{"compound": "OH-terminated amorphous SiO2 (4.1 OH nm⁻²)", "system": "band of the C-C stretch of CH3 bonded to C (mixed with the N-C stretch of CH3 bonded to N; the higher in wavenumber of 2 such; one mode per cell) at the reacting site before the step O-H* + O-Hf(NEtMe)3* → (O)2Hf(NEtMe)2* + HNEtMe (earlier: Hf(NEtMe)4 binds at O-H and loses NEtMe as HNEtMe), 1.5 nm² per periodic cell", "method": "DFT (PBEsol)", "remark": "not checked against measurements; one small patch, and a learned potential made the glass", "infrared intensity (per cell, field normal to the surface) [km/mol]": 5.5}